Within r2SCAN, a V_Ni× center in Mg2NiAg (P4/mmm) (32 atoms per supercell) is found to have a N(E) within ~0.4 eV of E_F of 0.393 states/eV per atom.
Within PBEsol, ScTi5N6 (C2/m) is found to have a N(E) within ~0.4 eV of E_F of 0.376 states/eV per atom.
Within HSE06, Ta substituting for Mo in Ti3Mo2Ni (P4/mmm) (1 in 8) is found to have a N(E) within ~0.4 eV of E_F of 0.813 states/eV per atom.
VPd3 (Pm-3m) was studied in LDA, where its N(E) within ~0.4 eV of E_F equals 1.025 states/eV per atom, its spin polarization ratio near the Fermi energy equals 71.63 % and its highest spin magnetic moment among all atomic sites equals 1.172 μ_B.
Pt5Se2S2 (Pc) was studied in MS-PBEl, where its N(E) within ~0.4 eV of E_F equals 0.304 states/eV per atom.
Within BEEF-vdW, an Ir_Pt× center in IrPt3 (Pm-3m) (32 atoms per supercell) is found to have a N(E) within ~0.4 eV of E_F of 1.426 states/eV per atom.
Within r²SCAN+D3(BJ), a Se_S× center (next to 3 Ta) in Hf2TaS2Se4 (P3m1) (36 atoms per supercell) is found to have a N(E) within ~0.4 eV of E_F of 0.263 states/eV per atom.
Within PBEsol, an Al_Ti× center (next to 6 Al, 1 Pt and 7 Ru) in Ti2Ru4PtAl3 (R3m) (30 atoms per supercell) is found to have a N(E) within ~0.4 eV of E_F of 0.375 states/eV per atom.
A Cu_Mn center in Mn4Al13Si4 (I-4m2) (on 1 of 8 sublattice sites) was studied in HSE03, where its N(E) within ~0.4 eV of E_F equals 0.335 states/eV per atom, its spin polarization ratio near the Fermi energy equals 7.41 %, its total spin moment m_s of the cell equals 18.15 μ_B and its highest spin magnetic moment among all atomic sites equals 3.109 μ_B.
A neutral H interstitial in MnGaAl (P42/mmc) (24-atom cell) was studied in PBEsol, where its N(E) within ~0.4 eV of E_F equals 0.517 states/eV per atom, its spin polarization ratio near the Fermi energy equals 3.61 %, its total spin moment m_s of the cell equals 9.651 μ_B and its highest spin magnetic moment among all atomic sites equals 1.481 μ_B.
Mg3Si2 (P4/mbm) was studied in HSE06, where its N(E) within ~0.4 eV of E_F equals 0.245 states/eV per atom.
Cu3AsSe4 (Pmm2) was studied in mBEEF, where its N(E) within ~0.4 eV of E_F equals 0.518 states/eV per atom.